[HSE06] Na2MgCdCl6 (space group R3): theoretical bandgap = 5.18 eV
[r²SCAN+rVV10] Cs2Pb2TeSe2 (space group C2/m): theoretical bandgap = 0.46 eV